Simulation summary

At the DFT-r2SCAN level, an O vacancy (charge +1; the missing O was bonded to 1 In, 1 Ga and 2 Zn; nearest metals Ga at 1.8 Å, Zn at 2.0 Å, In at 2.3 Å, Zn at 2.6 Å and Ga at 3.5 Å) in amorphous InGaZnO4 of low density (5.53 g/cm³) (remark: not checked against measurements; a learned potential made the glass; this form is never the stable one in HSE06) shows a standard deviation of the whole ESR pattern from In, Ga and H hyperfine splittings of 59.9 mT, a standard deviation of the whole ESR pattern from In, Ga and H hyperfine splittings (without the nucleus that adds most) of 36.8 mT and a participation ratio of the spin (as a share of a cell of about 170 atoms) of 0.081.